Calculated properties

Compound, System, Theory, Remark, Base-10 logarithm of the forward reaction rate constant (s⁻¹) from the adsorbed complex at 300 °C, Base-10 logarithm of the forward reaction rate constant (s⁻¹) from the adsorbed complex at 400 °C
α-cristobalite SiO2(101) with 4.9 single silanols per nm², "reaction O-Si(OMe)3* + H2O → O-Si(OH)(OMe)2* + MeOH (co-reactant's ligand exchange; following O-H* + Si(OMe)4 → O-Si(OMe)3* + MeOH; the grafted Si is bonded to one O of the surface), 1.63 nm² cell", transition-state theory on HSE06-D3(BJ)//r2SCAN+rVV10 with a CCSD(T) cluster correction, r2SCAN+rVV10 missed its lab check on barriers; a higher saddle may lie on the way, -1.4, 0.4